First-principles data

| Compound | Symmetry | Case | Method | Remark | Result |
|---|---|---|---|---|---|
| ordered W0.75Mo0.25 | C2/m | Pb_Mo, 1/8 substitution | rev-vdW-DF2 | doubtful: it includes the strain energy of another functional's geometry | substitutional energy 3.45 eV |
| Ge2SbTe4 | C2/m | (110) surface, 11.6 Å film | LDA | doubtful: it includes the strain energy of another functional's geometry | surface energy per unit area 0.47 J/m2 |